DFT results

compound; space group; system; theory; density of states within about 0.2 eV of the Fermi energy [states/eV per atom]
CrReS6; P4/m; at p = 20 GPa; DFT (PBE); 0.390